| Formula | System | Functional | Remark | log10 of the relative uptake rate on Ru(0001) versus TiO2 at 150 °C |
|---|---|---|---|---|
| clean Ru(0001) surface versus an a-TiO2 surface with 4.1 OH groups per nm² | initial uptake of (1,3-cyclohexadiene)(p-cymene)ruthenium with no inhibitor, at 10 Pa precursor | transition-state theory on optB88-vdW//r2SCAN+rVV10 (no better than guessing on published processes) | r2SCAN+rVV10 missed its lab check on sticking probabilities; first steps on ideal surfaces, not a film's selectivity; one patch of a glass that a learned potential made; this approach missed its lab check on selectivity; uptake on Ru(0001) may be too high; uptake on TiO2 may be too low | 0.0 |